- amorphous InGaZnO4 with 6.9 OH per nm², N atom (in C6H18N3Si; bonded to 2 C and Si; accepting an H bond from O; one of 3 alike) of reacted SiH(NMe2)3 (split into C6H18N3Si (on O) and H (on Ga)), coverage 0.86 per nm²: r2SCAN ΔSCF on r2SCAN+rVV10 geometries (remark: its lab check passed, but had no case like this; one small patch, and a learned potential made the glass; the surface is metastable, as it has a lower form; other products may be lower) core-level N 1s binding energy (from the vacuum level of the adsorbate-free surface, calibrated to one measured line) 403.53 eV
- gaseous bis(tert-butylamino)silane (SiH2(NHtBu)2), N atom (bonded to H, C and Si; one of 2 alike), free gas-phase molecule: HSE06 ΔSCF on r2SCAN+rVV10 geometries core-level N 1s binding energy (from the vacuum level, calibrated to one measured line) 403.54 eV, core-level N 1s binding-energy shift (relative to N bonded to 3 H in gaseous NH3) -1.98 eV
- AlN(10-10), with one NH2 on each top Al and one H on each top N, surface N atom (bonded to H and 3 Al; donating an H bond to N; 1.8 Å below the surface's top heavy atom; one of 6 alike): r2SCAN ΔSCF on r2SCAN+rVV10 geometries (remark: its lab check passed, but had no case like this) core-level N 1s binding energy (from the vacuum level, calibrated to one measured line) 401.85 eV, core-level N 1s binding-energy shift (relative to the substrate's own line) 0.98 eV, initial-state part of the N 1s shift (relative to the substrate's own line) 0.39 eV, final-state (screening) part of the N 1s shift (relative to the substrate's own line) 0.59 eV
- β-Si3N4(0001) with 6.0 NH2 and 6.0 NH per nm², N atom (in F4H2MoN; bonded to 2 H and Mo) of the adsorbed product of the step N-MoF5* + NH3 → N-MoF4(NH2)* + HF (earlier: MoF6 binds at N-H and loses F as HF), coverage 0.67 per nm²: PBEsol ΔSCF on r2SCAN+rVV10 geometries (remark: its lab check passed, but had no case like this; the product may have lower forms; less sure, as electrons probably drifted into a level that the hole pulls down) core-level N 1s binding energy (from the vacuum level of the adsorbate-free surface, calibrated to one measured line) 401.94 eV, core-level N 1s binding-energy shift (relative to the substrate's own line) 1.39 eV